DFT results

## polar orthorhombic hafnium oxide in Pca2₁, Taᵢ
G0W0@r2SCAN + r2SCAN relaxation energies results
remark: a lower state may be missing; spin-orbit coupling matters here, and is left out; less sure for a partly filled d or f shell; a charge may not be stable; the host's gap may be too narrow; not converged with the cell's size; not checked against measurements
ε(+2/+1) − E_v: 3.68 eV

## InGaZnO₄ (IGZO) in P2/m, nearest-neighbor Hᵢ–Oᵢ pair, ordered cation arrangement, net magnetization 1 μB (q = +2), 0 μB (q = +1), local-minimum rather than ground-state structure for q = +1
DD-r2SCAN results
remark: the pair isn't bound at some charges
ε(+2/+1) − E_v: 1.05 eV
E_c − ε(+2/+1): 3.03 eV

## an adatom of Mo on the S face on free-standing monolayer MoSSe (Janus 2H)
dielectric-dependent range-separated hybrid r2SCAN results
remark: the same atoms are lower as another defect; a charge is only barely stable; such values missed their lab check
ε(0/−1) − E_v: 2.57 eV
E_c − ε(0/−1): 0.02 eV
ε(0/-1) − E_vac: -3.76 eV

## Ge (germanium), Au_Ge, μ_tot(q = +1) = 0 μB, μ_tot(q = 0) = 1 μB
r²SCAN results
remark: the spin is unsure; depends on the cell's size; this method missed its lab check
ε(+1/0) − E_v: 0.05 eV
E_c − ε(+1/0): 0.39 eV
experimental value: Ge (Fd-3m): defect level above the valence band 0.05 eV (for Au, donor, substitutional), defect level below the conduction band 0.62 eV (for Au, 300 K, donor)

## ferroelectric orthorhombic zirconia, C_Zr
r2SCAN with HSE06 band edges results
remark: the carriers may be the host's own; a charge may not be stable; the host's gap may be too narrow; the carriers probably lie mostly on the host's atoms
ε(+4/+3) − E_v: 0.65 eV
E_c − ε(+4/+3): 4.85 eV

## 3C-silicon carbide, Ni_Si, μ_tot(q = +2) = 0 μB, μ_tot(q = +1) = 1 μB
DD-r2SCAN results
ε(+2/+1) − E_v: 0.20 eV
E_c − ε(+2/+1): 2.40 eV

## low quartz (silica), Cuᵢ
r2SCAN with HSE06 band edges results
remark: a lower state may be missing; less sure for a partly filled d or f shell; the host's gap may be too narrow
ε(+1/−1) − E_v: 6.08 eV
E_c − ε(+1/−1): 1.71 eV

## ferroelectric lithium tantalate, Nᵢ
r2SCAN with HSE06 band edges results
remark: a lower state may be missing; the host's gap is unsure
ε(−1/−3) − E_v: 4.14 eV
E_c − ε(−1/−3): 1.30 eV

## 2H-MoS2 in P63/mmc, Er on Mo's site
DD-RSH-CAM + a hydrogenic model with r2SCAN's band mass results
remark: the carriers may be the host's own; this method missed its lab check; 4f levels left out
ε(0/−1) − E_v: 0.09 eV
E_c − ε(0/−1): 1.38 eV

## zinc-blende ZnSe in F-43m, Si on Se's site
r2SCAN with HSE06 band edges + a polaron self-interaction correction results
remark: may be too deep; the host's gap may be too narrow
ε(−1/−2) − E_v: 1.94 eV
E_c − ε(−1/−2): 0.48 eV

## fluorite calcium fluoride, Znᵢ
G0W0@r2SCAN + r2SCAN relaxation energies results
remark: a lower state may be missing; the host's gap may be too narrow; not converged with the cell's size; not checked against measurements
ε(+2/0) − E_v: 7.42 eV
ε(0/−2) − E_v: 10.39 eV

## AlN (aluminum nitride), Sn_Al, μ_tot(q = 0) = 1 μB, μ_tot(q = -1) = 0 μB
r²SCAN results
remark: one charge is never the lowest (negative U); this method missed its lab check
ε(0/−1) − E_v: 3.81 eV
E_c − ε(0/−1): 1.10 eV

## GeSi₃ in P4̄m2, Sb_Ge, ordered phase of the alloy
HSE06 + a hydrogenic model with r2SCAN's band mass results
remark: this method missed its lab check
ε(+1/0) − E_v: 0.90 eV
E_c − ε(+1/0): 0.03 eV

## zinc-blende InP in F-43m, Rh on In's site
DD-RSH-CAM results
remark: less sure for a partly filled d or f shell; a charge may not be stable
ε(+2/+1) − E_v: 0.11 eV
E_c − ε(+2/+1): 1.35 eV
ε(+1/0) − E_v: 0.61 eV
E_c − ε(+1/0): 0.84 eV
ε(0/−1) − E_v: 0.72 eV
E_c − ε(0/−1): 0.73 eV
experimental value: InP (F-43m): defect level above the valence band 0.73 eV (for Rh, single acceptor, substitutional on cation site, hole trap, approximate, deep level transient spectroscopy)

## Al_ad on free-standing ML InSe
r2SCAN+rVV10 results
remark: such values missed their lab check
ε(+2/+1) − E_v: -0.30 eV
E_c − ε(+2/+1): 2.37 eV
ε(+2/+1) − E_vac: -6.57 eV

## GaN (gallium nitride), Ga_N, total spin moment of 1 μB in the +3 charge state and 2 μB in the +2 charge state, with a metastable structure in the +2 charge state
HSE results
remark: one charge is never the lowest (negative U)
ε(+3/+2) − E_v: 1.05 eV
E_c − ε(+3/+2): 2.16 eV